First-principles data

r²SCAN+U+rVV10 shifted to the HSE06 gap run on TlCuCoCl6 (thallium copper cobalt chloride) (space group P1, #1) finished: calculated excess of the optical onset over the energy gap = 0.07 eV, direct absorption edge (α = 10 μm⁻¹) = 1.48 eV, α_dir(589 nm) = 13 per μm, ideal solar conversion efficiency of a 0.5 micron thick PV cell without phonon-assisted absorption = 31.5 %
r²SCAN+rVV10 run on Cs2TiSb2 (cesium titanium antimonide) (space group Ibam, #72) finished: calculated energy band gap = 0.35 eV
r2SCAN run on La6N5F (space group C2/m, #12) finished: 46 component of the elastic stiffness tensor in Voigt notation = 7.6 GPa
r²SCAN+U run on CaCr2(P2O7)2 (space group P1, #1) (remark: Some of its fitted couplings may be false, so none of these values can be relied on) finished: T_N = 9.6 K, T_MFA = 17 K, Curie–Weiss temperature = 8.9 K, bandwidth of spin-wave excitations = 4.5 meV, maximum spin-wave velocity = 0.63 km s⁻¹, minimum spin-wave velocity = 0.26 km s⁻¹